Simulation summary

[r2SCAN+rVV10] Ge2Sb2Se5 (No. 164), ordered P-3m1 structure with 43% unlike-atom pairs: configurational energy relative to the ordered P-3m1 structure containing 29% unlike pairs = 11.65 meV/atom